[HSE06@PBE] KO4Cl, (001) film, about 7 Å thick: E_vac − E_CBM = 1.41 eV
[SevenNet-l3i5+D3(BJ) (machine-learned potential)] Na2HF in P4/mmm: heat of formation = -1.54 eV/atom